First-principles data

Na2ZrCl6 in P42/mnm was studied in HSE06, where its calculated Eg^dir equals 4.61 eV. Hf2PbN (0001) in P63/mmc was studied in r2SCAN, where its surface formation energy equals 0.94 J/m2. Within r2SCAN, ZnPt3O7 in R-3 is found to have a magnetic moment per atom of 0.00 μ_B/atom. Ti5Ag4 in I4/mmm was studied in r2SCAN, where its V/N equals 17.1 A^3/atom. Mg2ZnS3 (010) in Cc was studied in r2SCAN, where its surface formation energy equals 0.60 J/m2. Within r2SCAN, Ti5Ta2Si2N10 in P-3m1 is found to have a V/N of 10.1 A^3/atom. Ag2HgGeSe2S2 in P1 (spin-unpolarized) was studied in r2SCAN, where its ΔHf equals -0.27 eV per atom. Within r2SCAN, Ba6Ca4V6O25 (0001) in P-3 is found to have a surface formation energy of 0.56 J/m2. Cs2PdI2Cl4 in I4/mmm was studied in HSEsol, where its calculated bandgap energy equals 1.76 eV. The (121) surface of NdAgCl4 in I41/a was studied in r²SCAN+rVV10, where its surface formation energy equals 0.37 J/m2. NbRuSi2 in Pbam was studied in r2SCAN, where its V/N equals 14.3 A^3/atom. Within PBEsol, HgZr4N3 in P63/mmc is found to have a ΔHf of -1.55 eV per atom. Within r2SCAN, Hf4Ta4C7 in R3m (spin-unpolarized) is found to have a V/N of 12.4 A^3/atom. Within r²SCAN+rVV10, Cu6BC5N2 in P3m1 is found to have a magnetic moment per atom of 0.02 μ_B/atom. CuPt-ordered GaSb0.5As0.5 was studied in r²SCAN+rVV10, where its bulk modulus equals 63 GPa. Within r²SCAN+rVV10, Tl2C2O4 (011) in Pbam is found to have a surface formation energy of 0.27 J/m2. Within r²SCANh, Bi2Ti5Sn17O48 in C2/m is found to have a V/N of 11.9 A^3/atom. Within band alignment in G0W0 (on r²SCAN's bands), the (013) surface of Cs2AgI3 in Pnma (against: Si) (remark: about 0.3 eV less on a face of like energy) is found to have a ΔEc relative to Si (G₀W₀, lowest-energy surface) of 2.69 eV. LaGeO2N in C2/c was studied in derived from HSE06, and from the study of self-trapping (r²SCAN+rVV10, with the carrier's self-interaction removed), with any spin-orbit correction, where its calculated bandgap with any SOC correction, minus the depth of the hole polaron level equals 3.37 eV. ScNi3 (01-15) in R-3m was studied in r2SCAN, where its work function equals 4.03 eV. Within r2SCAN, TlGaO2 in P21/m is found to have a V/N of 16.0 A^3/atom. Within r²SCAN+U, NiGeO2 (110) in P1 (remark: may be polar) is found to have a surface formation energy of 0.65 J/m2. ordered MgSiAs0.5P1.5 in C2 was studied in HSE06, where its ΔHf equals -0.47 eV per atom. Pb7Cr8PoO32 in P1 was studied in r2SCAN (remark: the magnetic order is undecided), where its maximum local moment m_max equals 0.71 Bohr magnetons, its magnetization equals 0.03 T and its magnetic energy difference ΔE = E_other − EFM (lowest-energy other order) equals 0.0 meV per magnetic atom.